## NaGeTaO5 (space group C2/c, monoclinic)
r2SCAN+rVV10 results
largest acousto-optic figure of merit for longitudinal sound: 2.82 10⁻¹⁵ s³/kg
largest Brillouin figure n⁷p²/ρv: 101.4 10⁻⁹ m² s/kg
change of the mean refractive index with pressure: 2.87 10⁻³ per GPa
largest stress-optic coefficient: 11.15 per TPa

## ZnBiO3 (space group R3, rhombohedral)
r2SCAN+rVV10 results
largest acousto-optic figure of merit for longitudinal sound: 5.84 10⁻¹⁵ s³/kg
largest Brillouin figure n⁷p²/ρv: 241 10⁻⁹ m² s/kg
change of the mean refractive index with pressure: -4.81 10⁻³ per GPa
largest stress-optic coefficient: 20.84 per TPa

## Ga4CdSb4S (space group R3m, rhombohedral)
r2SCAN+rVV10 results
largest acousto-optic figure of merit for longitudinal sound: 136.32 10⁻¹⁵ s³/kg
largest Brillouin figure n⁷p²/ρv: 6676.4 10⁻⁹ m² s/kg
change of the mean refractive index with pressure: -45.90 10⁻³ per GPa
largest stress-optic coefficient: 28 per TPa

## GaCuBr4 (space group P-42c, tetragonal)
r2SCAN+rVV10 results
largest acousto-optic figure of merit for longitudinal sound: 66.84 10⁻¹⁵ s³/kg
largest Brillouin figure n⁷p²/ρv: 701 10⁻⁹ m² s/kg
change of the mean refractive index with pressure: 46.15 10⁻³ per GPa
largest stress-optic coefficient: 49.14 per TPa

## double perovskite WMgCa2O6
r2SCAN+rVV10 results
largest acousto-optic figure of merit for longitudinal sound: 0.40 10⁻¹⁵ s³/kg
largest Brillouin figure n⁷p²/ρv: 39.3 10⁻⁹ m² s/kg
change of the mean refractive index with pressure: 1.34 10⁻³ per GPa
largest stress-optic coefficient: 3.10 per TPa

## cubic ZrBaO3 (space group Pm-3m, cubic)
r2SCAN+rVV10 results
largest acousto-optic figure of merit for longitudinal sound: 0.31 10⁻¹⁵ s³/kg
largest Brillouin figure n⁷p²/ρv: 31.9 10⁻⁹ m² s/kg
change of the mean refractive index with pressure: 0.21 10⁻³ per GPa
largest stress-optic coefficient: 3.65 per TPa

## ZrOS (space group P213)
r2SCAN+rVV10 results
largest acousto-optic figure of merit for longitudinal sound: 2.59 10⁻¹⁵ s³/kg
largest Brillouin figure n⁷p²/ρv: 129.3 10⁻⁹ m² s/kg
change of the mean refractive index with pressure: 3.03 10⁻³ per GPa
largest stress-optic coefficient: 7.20 per TPa

## Ga2Si2O7 (space group P21/c, monoclinic)
r2SCAN+rVV10 results
largest acousto-optic figure of merit for longitudinal sound: 0.96 10⁻¹⁵ s³/kg
largest Brillouin figure n⁷p²/ρv: 62.1 10⁻⁹ m² s/kg
change of the mean refractive index with pressure: 1.50 10⁻³ per GPa
largest stress-optic coefficient: 4.30 per TPa

## Nd2CN3Cl (space group Cmmm, orthorhombic)
r2SCAN+rVV10 results
largest acousto-optic figure of merit for longitudinal sound: 6.46 10⁻¹⁵ s³/kg
largest Brillouin figure n⁷p²/ρv: 525.3 10⁻⁹ m² s/kg
change of the mean refractive index with pressure: 7.54 10⁻³ per GPa
largest stress-optic coefficient: 41.9 per TPa

## orthorhombic ZrCaO3 (space group Pnma, orthorhombic)
r2SCAN+rVV10 results
largest acousto-optic figure of merit for longitudinal sound: 0.36 10⁻¹⁵ s³/kg
largest Brillouin figure n⁷p²/ρv: 43.3 10⁻⁹ m² s/kg
change of the mean refractive index with pressure: 0.32 10⁻³ per GPa
largest stress-optic coefficient: 4.83 per TPa

## CdCu2SiSeS3 (space group Cm, monoclinic)
r2SCAN+rVV10 results
largest acousto-optic figure of merit for longitudinal sound: 13.00 10⁻¹⁵ s³/kg
largest Brillouin figure n⁷p²/ρv: 401 10⁻⁹ m² s/kg
change of the mean refractive index with pressure: -0.24 10⁻³ per GPa
largest stress-optic coefficient: 36.56 per TPa

## stannite CuZn2GaSe4 (space group I-42m)
r2SCAN+rVV10 results
largest acousto-optic figure of merit for longitudinal sound: 21.25 10⁻¹⁵ s³/kg
largest Brillouin figure n⁷p²/ρv: 112 10⁻⁹ m² s/kg
change of the mean refractive index with pressure: -9.28 10⁻³ per GPa
largest stress-optic coefficient: 26.07 per TPa

## Cs2Se5 (space group P212121, orthorhombic)
r2SCAN+rVV10 results
largest acousto-optic figure of merit for longitudinal sound: 869.84 10⁻¹⁵ s³/kg
largest Brillouin figure n⁷p²/ρv: 3868 10⁻⁹ m² s/kg
change of the mean refractive index with pressure: 136.44 10⁻³ per GPa

## BeTe (space group F-43m, cubic)
r2SCAN+rVV10 results
largest acousto-optic figure of merit for longitudinal sound: 4.76 10⁻¹⁵ s³/kg
largest Brillouin figure n⁷p²/ρv: 254 10⁻⁹ m² s/kg
change of the mean refractive index with pressure: 5.83 10⁻³ per GPa
largest stress-optic coefficient: 18.5 per TPa